Q: What does ωB97M-V/C-PCM//B3LYP-D4 with no outer waters and a literature proton hydration energy give for the one-electron reduction of [Fe(C6H4O2)(H2O)4]⁺ to [Fe(C6H4O2)(H2O)4] in aqueous solution (ligand, in any protonation state: catecholate) (remark: the same calculation in ωB97M-V/SMD missed its lab check; a ligand is largely a radical, so the oxidation state is only formal)?
A: The E°_red (vs. SHE) is 0.16 V.

Task: estimate the r2SCAN-D4/SMD//B3LYP-D4 with 12 explicit outer waters result for the aqueous half-reaction [SnF(OH)3(H2O)2] + 2 H⁺ + 2 e⁻ ⇌ [SnF(OH)(H2O)2] + 2 H2O (remark: the method's mean absolute error on like measurements is 0.30 V).
Answer: E°_red (vs. SHE) 0.06 V

Q: What does ωB97M-V/C-PCM//B3LYP-D4 with no outer waters give for the aqueous half-reaction [MoOF2(OH)2]⁻ + H2O + H⁺ + e⁻ ⇌ [MoF2(OH)3(H2O)]⁻ (remark: the same calculation in ωB97M-V/SMD missed its lab check)?
A: The E°_red (vs. SHE) is -0.46 V.

Task: estimate the LC-ωPBE-D3(BJ)/SMD//B3LYP-D4 with no outer waters and a literature proton hydration energy result for the aqueous half-reaction [Ru(OH)(H2O)5]²⁺ + e⁻ ⇌ [Ru(OH)(H2O)5]⁺ (remark: the same calculation in ωB97M-V/SMD missed its lab check; the method's mean absolute error on like measurements is 0.44 V).
Answer: E°_red (vs. SHE) -0.12 V

Task: estimate the ωB97M-V/SMD//B3LYP-D4 with 12 explicit outer waters result for the aqueous half-reaction [Mn(NH3)4(H2O)2]³⁺ + e⁻ ⇌ [Mn(NH3)4(H2O)2]²⁺ (remark: the method's mean absolute error on like measurements is 0.19 V).
Answer: E°_red (vs. SHE) 1.01 V

Q: What does ωB97M-V/SMD//B3LYP-D4 with no outer waters give for the aqueous half-reaction [Pd(OH)2(H2O)4]²⁺ + 2 H⁺ + 2 e⁻ ⇌ [Pd(H2O)4]²⁺ + 2 H2O (remark: this method missed its lab check; the method's mean absolute error on like measurements is 0.49 V)?
A: The E°_red (vs. SHE) is 1.93 V.

Task: estimate the r2SCAN-D4/SMD//B3LYP-D4 with 12 explicit outer waters result for the aqueous half-reaction [Mn(NH3)2(H2O)4]³⁺ + e⁻ ⇌ [Mn(NH3)2(H2O)4]²⁺ (remark: the method's mean absolute error on like measurements is 0.30 V).
Answer: E°_red (vs. SHE) 0.84 V

Q: What does PBE0-D3(BJ)/SMD//B3LYP-D4 with 12 explicit outer waters give for the aqueous half-reaction [MnCl(H2O)5]²⁺ + e⁻ ⇌ [MnCl(H2O)5]⁺ (remark: the method's mean absolute error on like measurements is 0.19 V)?
A: The E°_red (vs. SHE) is 1.46 V.